When La4Bi2SbN2 (space group C2/m) is calculated with r²SCAN+rVV10, the mean imaginary dielectric constant ε₂ due to interband transitions at wavelengths of 800 to 2500 nm is 6.4.
We ran DFT (r2SCAN) on orthorhombic calcium palladium arsenide (CaPdAs₂) (space group Cmcm, no. 63) and found that its mean imaginary dielectric constant ε₂ due to interband transitions at wavelengths of 800 to 2500 nm is 11.
When rhombohedral intermetallic SrRh₂Cu (space group R3m, no. 160) is calculated with DFT (r2SCAN), the mean imaginary dielectric constant ε₂ due to interband transitions at wavelengths of 800 to 2500 nm is 25.
When monoclinic potassium copper selenide (KCuSe₃) (space group C2/c, no. 15) is calculated with r²SCAN+rVV10, the mean imaginary dielectric constant ε₂ due to interband transitions at wavelengths of 800 to 2500 nm is 16.
When tetragonal intermetallic Au₂NiAl (space group P4/mmm, no. 123) is calculated with DFT (r2SCAN), the mean imaginary dielectric constant ε₂ due to interband transitions at wavelengths of 800 to 2500 nm is 26.
We ran DFT (r2SCAN) on monoclinic intermetallic Sc₄PdPt₅ (space group C2/m, no. 12) and found that its mean imaginary dielectric constant ε₂ due to interband transitions at wavelengths of 800 to 2500 nm is 39.
When tetragonal yttrium tantalum ruthenium silicide (Y₂TaRu₅Si₂) (space group P4/mbm, no. 127) is calculated with DFT (r2SCAN), the mean imaginary dielectric constant ε₂ due to interband transitions at wavelengths of 800 to 2500 nm is 18.
When hexagonal intermetallic SrLaSn (space group P6₃/mmc, no. 194) is calculated with DFT (r2SCAN), the mean imaginary dielectric constant ε₂ due to interband transitions at wavelengths of 800 to 2500 nm is 14.
We ran DFT (r2SCAN) on TiCo4Al3 (space group I4/mmm) and found that its mean imaginary dielectric constant ε₂ due to interband transitions at wavelengths of 800 to 2500 nm is 17.
When tetragonal intermetallic TiTaRh₂ (space group P4/mmm, no. 123) is calculated with DFT (r2SCAN), the mean imaginary dielectric constant ε₂ due to interband transitions at wavelengths of 800 to 2500 nm is 30.
When monoclinic Zr₈O₃N₂ (space group C2/m, no. 12) is calculated with DFT (r2SCAN), the mean imaginary dielectric constant ε₂ due to interband transitions at wavelengths of 800 to 2500 nm is 30.
When CrB-type GaPr is calculated with DFT (r2SCAN), the mean imaginary dielectric constant ε₂ due to interband transitions at wavelengths of 800 to 2500 nm is 24.